| Formula | Space group | Theory | Average volume per atom [Å³/atom] |
|---|---|---|---|
| SrLaZnNbO6 | F-43m | MACE-MPA-0+D3(BJ) (machine-learned potential) | 13 |